CoGe (space group P-62m) / DFT-r2SCAN / V/N: 13.5 Å³ per atom
TaScN (space group P4/nmm) / DFT-r2SCAN / net magnetic moment μ: 0.00 Bohr magnetons per atom
Sb2O3 (space group Fd-3m) / DD-r2SCANH with spin-orbit coupling / DD-r²SCANH Eg(min. direct) − Eg(fundamental): 0.23 eV
BaThS3 (space group Pnma) / DFT-r2SCAN / V/N: 26.9 Å³ per atom
Sr23O26 (space group P4/mmm) / DFT-r2SCAN / crystallographic density Dx: 4.76 g cm⁻³ / formation energy ΔEcp relative to the most competing phases: 41 meV/atom / E_coh per atom: 5.12 eV/atom
Mn6BiPbCaNaO16 (space group Pm) / r2SCAN+U+rVV10 / V/N: 11.9 Å³ per atom
Cs2AgYF6 (space group Fm-3m) / r2SCAN+rVV10 / net magnetic moment μ: 0.00 Bohr magnetons per atom
BaYThSnNS (space group P4/nmm) / r2SCAN+rVV10 / crystallographic density Dx: 6.37 g cm⁻³ / formation energy ΔEcp relative to the most competing phases: 94 meV/atom / E_coh per atom: 5.70 eV/atom / total DOS at the Fermi energy: 0.22 per eV per atom
cubic V2HfO7 (space group Pa-3) / DFT-HSE06 / calculated electronic band gap: 4.24 eV
Hf2Nd2O7 pyrochlore / DFT-r2SCAN / optical dielectric constant calculated with r2SCAN: 4.28
Pd4Lu3(41-50) surface (space group R-3) / r2SCAN+rVV10 / γ_surf: 1.65 J m⁻²
La4Si4O13(001) surface (space group P-1) / DFT-r2SCAN / γ_surf: 0.77 J m⁻²
MgWN2 (space group R3m) / DFT-r2SCAN / calculated min. direct gap: 2.00 eV
Nd3SbTe3 (space group P213) / DFT-HSE06 (remark: 4f levels left out) / calculated min. direct gap: 1.05 eV
Cs2SnGeBr6 (space group R3) / r2SCAN+rVV10 / formation energy: -1.29 eV/atom
TaZr2C2Sb2 (space group R-3m) / DFT-r2SCAN / V/N: 18.8 Å³ per atom